Computed values

Q: What does B3LYP-D4/C-PCM with no outer waters give for the aqueous [Cr(C₃H₂O₄)(OH)(H₂O)₃] complex (octahedral, quartet, ligand bound by 2 carboxyl O; ligand, in any protonation state: malonate)?
A: The length of the shortest bond between Cr and a carboxyl O of the ligand is 1.933 Å, the maximum bond length d(Cr–O) to the ligand's carboxyl oxygen is 1.939 Å, the d(Cr–OH) is 1.878 Å, the shortest Cr–OH2 bond length is 2.075 Å and the maximum Cr–O(water) bond length is 2.113 Å.